First-principles data

At the PBE+D3(BJ) level, the aluminum tantalum selenide AlTaSe4 (P-6m2, #187) (P = 1.5 GPa) shows a density of states within about 0.4 eV of the Fermi level of 0.666 states/eV per atom.
At the GGA-PBEsol level, the Mn-Ga compound MnGa4 (Im-3m, #229) (-1.2% (001) biaxial strain) (remark: doubtful) shows a density of states within about 0.4 eV of the Fermi level of 0.376 states/eV per atom and an energy relative to the unstrained cell of 3.228 meV/atom.